Computed values

We ran DFT-PBEsol on MnFeCo3Ni3 (space group P4mm, no. 99) (ε_biax = +2.4% in the (001) plane) and found that its mean atomic volume is 10.8 Å^3/atom.

We ran DFT-r2SCAN on Zn2OCl2 (space group Fddd, no. 70) (+1% uniaxial strain parallel to [001]) and found that its computed direct band gap is 2.970 eV.

When Pt6CuSb (space group P4/mmm, no. 123) (P4/mmm configuration, 33% heteroatomic pairs) is calculated with DFT-PBEsol, the density of states within about 0.4 eV of the Fermi energy is 0.753 states/eV per atom and the E − E(Fm-3m ordering) is -8.730 meV per atom.

When Mg2LaZnP3 (space group P63/mmc, no. 194) is calculated with DFT-PBEsol, the me* is 0.43 m0.

When Hf2Si3C2Ge3 (space group R3m, no. 160) is calculated with PET-MAD-S 1.6 (machine-learned potential), the mean atomic volume is 17.8 Å^3/atom.

As measured, unstrained Fe3Al (D03, Fm-3m) has an ordered moment of 1.46 μB (for Fe, 298 K, A site, neutron diffraction). We ran LDA (VWN) on Fe3Al (space group Fm-3m) (+1.5% uniaxial strain along [110], other dimensions held) and found that its density of states within about 0.2 eV of the Fermi energy is 1.004 states/eV per atom, its mean Fermi velocity ⟨vF⟩ is 2.127 10⁵ m/s, its spin polarisation in the vicinity of the Fermi level is -20.96 % and its maximum site-projected spin moment is 2.298 Bohr magnetons.

We ran DFT-r2SCAN on HfTa2C (space group Cmmm, no. 65) (+2% uniaxial strain parallel to [100]) and found that its mean atomic volume is 16.2 Å^3/atom.

When GdCu2O4 (space group I41/a) is calculated with DFT-PBEsol, the lattice parameter a is 5.662 angstrom, the lattice constant c is 9.575 angstrom, the density is 7.539 g cm⁻³ and the average nearest-neighbor distance is 1.946 angstrom.